First-principles data

PBE0-D3(BJ) gives the gas-phase reaction ScCl2(OSiMe3) → ScCl2 + OSiMe3 a Sc-L bond length in the reactant (L = leaving ligand, bound through O) of 1.832 Å, a total Wiberg-Mayer bond order to the dissociating ligand of 1.03, a relaxed bond force constant k_relaxed for the bond that dissociates of 385 N/m, a total Bader charge of the departing ligand in the reactant complex of -0.62 e and a bond snapping energy (electronic, unrelaxed fragments) of 557 kJ/mol. PBE0-D3(BJ) gives the gas-phase reaction ScCp2(OiPr) → ScCp2 + OiPr a Sc-L bond length in the reactant (L = leaving ligand, bound through O) of 1.888 Å, a total Wiberg-Mayer bond order to the dissociating ligand of 0.91, a relaxed bond force constant k_relaxed for the bond that dissociates of 267 N/m, a total Bader charge of the departing ligand in the reactant complex of -0.68 e and a bond snapping energy (electronic, unrelaxed fragments) of 466 kJ/mol. PBE0-D3(BJ) gives the gas-phase reaction ScCp2(OEt) → ScCp2 + OEt a Sc-L bond length in the reactant (L = leaving ligand, bound through O) of 1.888 Å, a total Wiberg-Mayer bond order to the dissociating ligand of 0.91, a relaxed bond force constant k_relaxed for the bond that dissociates of 265 N/m, a total Bader charge of the departing ligand in the reactant complex of -0.68 e and a bond snapping energy (electronic, unrelaxed fragments) of 462 kJ/mol. PBE0-D3(BJ) predicts that the gas-phase reaction Sc(dmap)3 → Sc(dmap)2 + dmap (dmap: 1-dimethylamino-2-propoxo) has a Sc-L bond length in the reactant (L = leaving ligand, bound through O) of 1.968 Å, a Sc-L bond length in the reactant (L = leaving ligand, bound through N) of 2.598 Å, a total Wiberg-Mayer bond order to the dissociating ligand of 0.89, a total Bader charge of the departing ligand in the reactant complex of -0.71 e and a bond snapping energy (electronic, unrelaxed fragments) of 564 kJ/mol.